Simulation summary

- TaSiC₂ (010) surface (Cm), 6.5 Å thick film: SOGGA calculated energy gap 0.00 eV
- V3Cr (P4/mmm), Fe substituting for Cr, 1 in 8: r²SCAN a 2.918 Å, c 5.944 Å, avg. dopant–NN distance (8 neighbors) 2.502 Å, volume change per atom -0.511 %
- CrB-type ScSi (100) surface (Cmcm), 9.9 Å thick film: r2SCAN+D3(BJ)-ATM surface energy σ 2.16 J/m²
- Sc₂CrH₆ (Fm3̄m), neutral interstitial Li atom (Liᵢ), supercell size: 36 atoms, reference: pure elements: r²SCAN ΔE_f 0.61 eV
- CoV (101̄0) surface (P6₃/mmc), 8.1 Å thick film: PBEsol magnetization M 0.31 μB/atom
- La₃P₂S (P3̄m1): LDA (remark: doubtful) density of states within about 0.4 eV of the Fermi energy 0.301 states/eV per atom
- Pd₂AgSn₈ (C2/m): r²SCAN a 8.657 Å, b-axis lattice constant 11.08 Å, c 5.762 Å, theoretical density 7.854 g/cm^3, nearest-neighbor distance averaged over all atoms 2.776 Å, ∠(a, c) of the conventional cell 103.5 deg
- GaS (R3̄m), Ti substituting for Ga (TiGa), 25% Ti-doped: PBEsol+SOC (remark: doubtful: the moment doesn't fit the electron count, so bands are partly filled on this k-mesh) net μ_spin per cell 0.535 μB, largest local magnetic moment (spin contribution) 0.312 μB, max. abs. orbital moment on a single atom 0.002 μB
- Ga2GeS (I-42d): PBE0 calculated max. energy gap near E_F 2.114 eV, calculated E_gap (HOMO-LUMO) 2.114 eV
- PtAgCu₂ (112̄0) surface (R3̄m), 6.8 Å thick film: r²SCAN nearest-neighbor distance averaged over all atoms 2.570 Å, distance between the top and bottom atomic planes of the slab 5.697 Å, shortest interatomic contact 2.454 Å
- ScAlGe (P4/nmm), neutral missing Al atom (VAl), supercell size: 24 atoms, reference: pure elements: HSE06 (remark: doubtful: it includes the strain energy of another functional's geometry) ΔE_f 0.36 eV
- Ti₅MoMn₆, thin (001)-oriented layer, ≈12-Å-thick layer, film plane {110} in the underlying cubic frame, outermost Ti exchanged for Hf: r²SCAN (remark: doubtful) work function φ 3.88 eV
- ZrInSb₂ (010) surface (Amm2), 7.9 Å thick film: r²SCAN density of states within about 0.2 eV of the Fermi energy 0.401 states/eV per atom
- Y5As3 (P-31m), Si substituting for As, 1 in 18: vdW-DF3-opt1 density of states within about 0.4 eV of the Fermi energy 0.736 states/eV per atom
- Nb₂WMo₈ (100) surface (C2/m), 7.8 Å thick film: PBEsol work function φ 3.99 eV
- CaMn₂C₂ (Fddd): r²SCAN magnetization M 0.44 μB/atom
- Na2ThAs2 (P-3m1), neutral Th vacancy, 45-atom cell: PBEsol+SOC (remark: doubtful: the moment doesn't fit the electron count, so bands are partly filled on this k-mesh) net μ_spin per cell 3.219 μB, largest local magnetic moment (spin contribution) 0.162 μB, max. abs. orbital moment on a single atom 0.004 μB
- MgPbSnSe₃ (P3m1): PET-OMAD-S (machine-learned potential) lowest q = 0 optical phonon frequency ν_opt (minus sign if imaginary) 53.13 cm⁻¹
- LaFAt₂ (R3m), Te substituting for At (TeAt) (site 1 of 2), 1 of 14 replaced: HSE06+D3(BJ) (remark: doubtful: it includes the strain energy of another functional's geometry) substitution energy E_sub 2.43 eV
- Sn2GeSi9 (P1), neutral Ge-on-Si antisite (site 6 of 9), 24-atom cell, from the pure elements: r2SCAN-L (remark: doubtful: it includes the strain energy of another functional's geometry) ΔE_f -0.01 eV
- grattarolaite (Fe₃PO₇), neutral missing O atom (VO) (3-fold site), supercell of 33 atoms: r²SCAN (remark: not the ground state) mean outward displacement of first-shell atoms from the defect site 0.101 Å, greatest distance moved by any host atom 0.688 Å
- LiZn₂AlO₄ (I4̄2m), Pb substituting for Al (PbAl), 1 of 5 replaced: r²SCAN net μ_spin per cell 1 μB, largest local magnetic moment (spin contribution) 0.168 μB
- Ba5Ga (P4/mmm), (110) surface, 5.8 Å film: r2SCAN+SOC (remark: doubtful: it includes the strain energy of another functional's geometry) surface energy σ 0.34 J/m²
- YPt₂Al₃ (P3̄m1): optB88-vdW (remark: doubtful) density of states within about 0.4 eV of the Fermi energy 0.387 states/eV per atom
- SmCu₂Sn₂ (P4/nmm): r²SCAN density of states within about 0.2 eV of the Fermi energy 1.027 states/eV per atom, spin polarisation near the Fermi level 57.13 %, largest local magnetic moment (spin contribution) 5.346 μB
- MgCd₃S₂Se₂ (112̄0) surface (R3m), 8.4 Å thick film: HSE06 ionization potential (IP) 6.47 eV
- Ti₄Nb₃Pt₂ (101̄0) surface (P3̄m1), 7.7 Å thick film: HSE06 density of states within about 0.2 eV of the Fermi energy 0.548 states/eV per atom
- KNa₂CrO₄ (100) surface (I4̄2m), 11.5 Å thick film: HSE06 electron affinity 3.45 eV
- Ti₂MoRu (P4/mmm), neutral missing Ru atom (VRu), supercell size: 32 atoms, reference: pure elements: PET-OMat-S (machine-learned potential) ΔE_f 3.11 eV
- V₁₁Cr (010) surface (Cmmm), 12.5 Å thick film: HSEsol calculated energy gap 0.00 eV
- CrAl (P4/nmm), neutral missing Al atom (VAl), supercell of 32 atoms: LAK density of states within about 0.4 eV of the Fermi energy 0.566 states/eV per atom
- CoNi (P-6m2), (11-20) surface, 4.9 Å film: EAM (force field) surface energy σ 2.15 J/m²